According to r2SCAN on HSE06 geometries, P on Si's site next to interstitial H in Si2N2O in Cmc21 (charge +1, spin 1/2, about C1 symmetry, nucleus: O with 2 Si at 1.62 Å, 2.44 Å from the atom with the most spin) (remark: this charge is never the stable one) has a quadrupole coupling eQVzz/h of ¹⁷O of -5.08 MHz and a net spin on the atom (in its Voronoi cell) of 0.022 electrons.

At the CCSD(T)//ωB97X-D3(BJ) level, the ionizing collision of an electron with a free HfBr3 molecule producing HfBr2 + Br⁺ + 2e (remark: not checked against measurements) shows a thermochemical threshold energy at 0 K of 16.09 eV.

According to r2SCAN+rVV10, B3-type Zn0.67Mg0.33O with Be at 16.7% cation-site occupancy (stress-free, one quasi-random Zn24Mg16Be8O48 cell) has a mean Bader charge of Zn of 1.26 e, a mean Bader charge of Mg of 1.73 e, a mean Bader charge of Be of 1.76 e and a mean Bader charge of O of -1.50 e.

According to DD-PBE0 on HSE06 geometries, a technetium substitutional in Si (charge +1, spin 1, about Td symmetry, nucleus: Si with 4 Si at 2.35 to 2.37 Å, 3.89 Å from the atom with the most spin, mean of 12 alike) (remark: not fully relaxed) has a net spin on the atom (in its Voronoi cell) of 0.020 electrons.

According to HSE06, a pair made of the zinc vacancy and tin substituting for gallium in InGaZnO4 in No. 10 (Ga and Zn ordered in rows, charge 0, spin 1/2, about C1 symmetry) (remark: this charge is never the stable one) has a net spin on all the Ga atoms of 0.00 electrons, a net spin on all the In atoms of -0.02 electrons, a net spin on all the O atoms of 1.02 electrons, a net spin on all the Sn atoms of 0.00 electrons and a net spin on all the Zn atoms of 0.00 electrons.

At the RPBE level, a 4-atom Cu cluster on bare TiN(111), ending in Ti (lowest form found, unreacted with the surface) (remark: the same calculation in r2SCAN+rVV10 missed its lab check; the program warned about an electronic state; the slab's magnetism may be an artefact) shows a binding energy per atom against isolated adatoms (positive if bound) of 0.14 eV, an energy to detach one atom as an isolated adatom of 0.19 eV, an energy per atom relative to the bulk metal of -0.20 eV, a binding energy per atom against free atoms (positive if bound) of 3.24 eV and an energy to split into adsorbed clusters of 2 and 2 atoms of 0.27 eV.

According to r2SCAN+rVV10, the reaction [C5H7O2]* + HfCp2Cl2 → Cl* + [C5H7O2]Hf(C5H5)2Cl* (HfCp2Cl2 = dichlorobis(cyclopentadienyl)hafnium) at a full inhibitor layer of acetylacetone (enol) (bound by Hacac → C5H7O2* + ½ H2; 2.7 per nm²) on clean (110) surface of tungsten (1.48 nm² cell) (remark: not checked against measurements) has a reaction energy (from the separated reactants to the adsorbed products) of 0.07 eV.

At the RPBE//rev-vdW-DF2 level, cyclo[CH(CH2CH3)CH2CH2CH2CH2]_ads → cyclo[C(CH2CH3)CH2CH2CH2CH2]_ads + H_ads at the rhodium (111) surface (remark: the reactant is unbound in this method, so this means little) shows an activation barrier from the adsorbed reactant of 1.29 eV.

At the r2SCAN level, Y on In's site in bixbyite In2O3 in Ia-3 (charge 0, on the In site with 6 O at 2.13 to 2.23 Å, atom: O with 3 In at 2.16 to 2.24 Å and 1 Y at 2.20 Å, 2.2 Å from the defect) shows a Bader charge of O (ground state) of -1.33 e and a change in the Bader charge of O (from the perfect crystal) of -0.04 e.

According to rev-vdW-DF2, OSiO(ads) on Si-terminated MoSi2(112), tetragonal phase (remark: the surface itself rearranges) has a net Bader charge on the adsorbate of -1.33 e, a work function change on adsorption (one adsorbate per 1.24 nm²) of 0.23 eV and a highest harmonic wavenumber of the adsorbate of 918 cm-1.

According to PBEsol on HSE06 geometries, S on O's site in monoclinic HfO2 in P21/c (charge +3, spin 1/2, on the O site with 3 Hf at a mean 2.08 Å, about C1 symmetry, nucleus: S with 2 O at 1.70 to 1.98 Å and 3 Hf at 2.49 to 2.84 Å, part of the defect and with the most spin) (remark: this charge is never the stable one) has a net spin on the atom (in its Voronoi cell) of 0.447 electrons.

At the r2SCAN ΔSCF on r2SCAN+rVV10 geometries level, a Ta atom (bonded to 5 Cl, and to Ni of the surface) of intact adsorbed TaCl5 on bare NiAl(110) (coverage 1.08 per nm²) (remark: not checked against measurements; less sure for a transition metal in a compound) shows a core-level Ta 4f7/2 binding-energy shift (relative to Ta bonded to 5 Cl in gaseous TaCl5, after adding the adsorbate-free surface's work function) of -4.39 eV, an initial-state part of the Ta 4f7/2 shift (relative to Ta bonded to 5 Cl in gaseous TaCl5, after adding the adsorbate-free surface's work function) of -0.84 eV and a final-state (screening) part of the Ta 4f7/2 shift (relative to Ta bonded to 5 Cl in gaseous TaCl5, after adding the adsorbate-free surface's work function) of -3.55 eV.

According to r2SCAN+rVV10, F2 on the pristine trigonal α-quartz SiO2 (0001) surface closed by siloxane bridges (coverage 0.70 per nm², intact) has a shortest nonbonded distance from adsorbate F to surface O of 2.78 Å and a largest change in F-F bond length on adsorption of 0.002 Å.

At the ωB97M-V/C-PCM//B3LYP-D4 level, the HF-assisted Si-O hydrolysis step in aqueous etching of SiO2 (modeled by the Si(OH)F2-OSiH3 cluster) (3 further explicit waters, etchant at 1 mol/L, associative path) (remark: this method missed its lab check) shows a Gibbs energy of the reactant complex relative to the separated reactants (25 °C) of 24.3 kJ/mol, a Gibbs energy of the first transition state relative to the separated reactants (Si-O forms, 25 °C) of 45.5 kJ/mol, a Gibbs energy of the first intermediate relative to the separated reactants (adduct, 25 °C) of 34.5 kJ/mol, a Gibbs energy of the second transition state relative to the separated reactants (3 H transfers, 25 °C) of 62.3 kJ/mol, a Gibbs energy of the second intermediate relative to the separated reactants (adduct, 25 °C) of 52.9 kJ/mol and a Gibbs energy of the third transition state relative to the separated reactants (H transfer, 25 °C) of 60.8 kJ/mol.

According to harmonic transition-state theory on RPBE//rev-vdW-DF2, cyclo[CH(CH3)CH2CH2CH2CH2CH2]_ads → cyclo[C(CH3)CH2CH2CH2CH2CH2]_ads + H_ads at the molybdenum (110) surface (remark: the reactant is unbound in this method, so this means little) has a log10 of the forward rate constant in s⁻¹ (200 °C) of 0.0, a log10 of the forward rate constant in s⁻¹ (300 °C) of 2.2 and a log10 of the forward rate constant in s⁻¹ (400 °C) of 3.7.

According to optB88-vdW//rev-vdW-DF2, the dissociation step *CC(O)CHCO → *OCCHCO + *C on the (0001) facet of Co (remark: not checked against measurements) has a reaction energy (each species adsorbed separately) of -0.12 eV.

According to r2SCAN-D4//ωB97X-D3(BJ), the gas-phase dissociation Co(allyl)(CO)2 → Co(allyl)(CO) + CO (remark: not checked against measurements; the double hybrid and the other functionals disagree) has a bond dissociation energy at 0 K of 2.15 eV.

At the rev-vdW-DF2//r2SCAN+rVV10 level, the reaction HI(g) → I(surface) + 1/2 H2(g) on I-covered Ir(111) at a coverage of 7.9 I atoms/nm², starting from the clean surface (0.76 nm² cell) (remark: r2SCAN+rVV10 missed its lab check) shows a mean reaction energy (from zero up to this coverage) of -1.28 eV.

At the optB88-vdW//rev-vdW-DF2 level, scission of surface-bound CH2C(C)C(C)CH into surface-bound CH2CC and CHCC on Ru(10-11) (remark: the same calculation in rev-vdW-DF2 missed its lab check) shows an activation barrier from the adsorbed reactant of 0.84 eV.

At the B3LYP-D4/C-PCM level, the first intermediate along the reaction coordinate for breaking the Si-N bond of Si(NH2)2F-NHSiH3 (a cluster representing silicon nitride) with H2F3⁻ in aqueous medium (3 further explicit waters, etchant at 1 mol/L, associative path; at this point: adduct) shows a Si-N distance (bond to the leaving group) of 1.723 Å.

At the r2SCAN+rVV10 level, Si0.5Ge0.5(100)-(2×1), with one H on each dimer atom, after replacing 0.8 H per nm² by F (1.23 nm² cell) (remark: one random arrangement of the alloy) shows a mean Bader charge (added F bonded to 1 Si) of -0.88 e and a mean F-Si bond length (added F bonded to 1 Si) of 1.613 Å.

At the rev-vdW-DF2 level, surface-bound SiHOCH3 on (210)-oriented HfSi (silicon termination, axial lengths b < c < a) shows a Si-H bond length within the adsorbate of 1.51 Å.

According to r2SCAN+rVV10//rev-vdW-DF2, SiHBr2* → SiHBr* + Br* on the Si-terminated C54-TiSi2(111) surface (remark: the same calculation in rev-vdW-DF2 missed its lab check; the saddle has no imaginary mode on a rigid slab) has an activation barrier from the adsorbed reactant of 0.08 eV.

According to HSE06 ΔSCF, an O atom (bonded to 1 Al at 1.75 Å, 1 Zn at 1.93 Å and 1 In at 2.05 Å; 0.2 Å into the amorphous InGaZnO4 from the interface) in a stack of non-crystalline Al2O3 layer over a non-crystalline InGaZnO4 underlayer (remark: atoms' shifts narrowly missed their lab check; one small model of the interface) has a core-level O 1s binding-energy shift (relative to the mean line inside the amorphous InGaZnO4) of 0.76 eV.

At the a collision-limit estimate on PBE0-D3(BJ) level, the gas-phase reaction GeH2(NHMe2) → GeH2 + HNMe2 (remark: not checked against measurements) shows a log10 of an upper bound on the high-pressure rate constant in s⁻¹ (200 °C) of 4.2, a log10 of an upper bound on the high-pressure rate constant in s⁻¹ (300 °C) of 6.5 and a log10 of an upper bound on the high-pressure rate constant in s⁻¹ (400 °C) of 8.1.

At the r2SCAN+rVV10 level, charge-compensated Ga-doped tetragonal ZrO2 (P42/nmc) with Ga on 12.5% of cation sites and vacancies on 3.12% of O sites (clamped to the polar phase's (111) plane at +2% biaxial strain, in its own lowest orientation, one quasi-random Zr28Ga4O62 cell) (remark: the tetragonal cell is distorted, and is tetragonal only on average) shows an effective coordination number of Ga of 4.4, a mean bond length of Ga of 1.923 Å, an effective coordination number of Zr of 6.4, a mean bond length of Zr of 2.143 Å, an effective coordination number of O of 3.1 and a mean bond length of O of 2.111 Å.

At the LAK on r2SCAN geometries level, an O atom (bonded to 1 Ga and 3 Zn; to 1 Ga and 2 Zn without the defect; 3.77 Å from the defect) at an O vacancy (charge 0; the missing O was bonded to 1 Ga and 3 Zn; nearest metals Zn at 1.4 Å, Ga at 1.6 Å, Zn at 2.0 Å, Zn at 2.0 Å and Ga at 3.1 Å) in a-InGaZnO (In:Ga:Zn = 1:3:2) (remark: such values missed their lab check; a learned potential made the glass) shows a quadrupole coupling C_Q of ¹⁷O of -3.79 MHz.

According to ωB97M-V//ωB97X-D3(BJ), the dissociation of gaseous CF3CF2CH3⁺ into CH3CF2CF2 and F⁺ (parent molecule: 1,1,1,2,2-pentafluoropropane) (remark: not checked against measurements) has a dissociation energy at 0 K of 11.45 eV.

At the RPBE level, the fcc Cu(111) / bcc W(110) junction (listed from the bottom up, matched at 9:7 surface cells, strained by up to 1.3%, each crystal's close-packed rows turned from the last one's by 7°) (remark: the same calculation in r2SCAN missed its lab check; an idealized interface) shows a work of adhesion (between the lower Cu and the upper W) of 3.10 J/m².

According to a mean-field microkinetic model on r2SCAN+rVV10//rev-vdW-DF2 (worse than guessing on published processes), thermal ALD of Al3Ta on Al-terminated Al3Ta(110) from TaCp(CO)4, then AlH(CH3)2 (doses: 10 Pa for 2 s then 100 Pa for 10 s, with 5 s purges) (remark: this model missed its lab check; the model has no sink for the precursor's carbon, so any that stays limits growth; the cycles deposit an excess of the co-reactant's metal, with solid Al2O3 favoured; the co-reactant alone keeps depositing its own metal) has a net Al growth per cycle (300 °C) of 100 atoms/nm² and a net Ta growth per cycle (300 °C) of 0.00 atoms/nm².

According to r2SCAN, Mg on Ga's site in β-Ga2O3 in C2/m (octahedral Ga site, charge -1) has an on-site force constant of Mg (softest direction) of 9.6 eV/Å², an on-site force constant of Mg (intermediate direction) of 13.4 eV/Å² and an on-site force constant of Mg (stiffest direction) of 13.8 eV/Å².

According to r2SCAN with HSE06 band edges, H on O's site in WO3 in P21/c (on the 4e site with 2 W neighbours at a mean 1.91 Å, with the pure elements as reservoirs) (remark: a lower state may be missing; not checked against measurements) has a formation energy with Fermi level in mid gap of 2.32 eV and a most stable charge with Fermi level in mid gap of 1 e.